Simulation summary

formula	theory	C-F distance in the transition state (breaking bond) [Å]	magnitude of the transition state's imaginary frequency (rigid slab) [cm-1]	net Bader charge on the adsorbate in the transition state [e]	zero-point correction to the forward barrier [eV]
CF<sub>2</sub>C(O)CHC(CF)O* → CC(O)CHC(CF<sub>2</sub>)O* + F* step on the (101) face of Al/Cu-terminated θ-CuAl<sub>2</sub>	rev-vdW-DF2	1.75	258	-3.53	-0.08